[r2SCAN+rVV10] amorphous SiO₂ with 4.1 OH groups/nm², O atom (in a molecule with no bond to the surface; bonded to H and C; donating an H bond to O) of intact adsorbed tBuCOOH, adsorbed at an areal density of 0.69/nm² (remark: one small patch, and a learned potential made the glass; the surface is metastable, as it has a lower form): bond length O-H = 0.98 Å, bond length O-C = 1.32 Å, hydrogen-bond length from H to its acceptor (donated to O) = 1.83 Å, height above the adsorbate-free surface's top heavy atom = -0.5 Å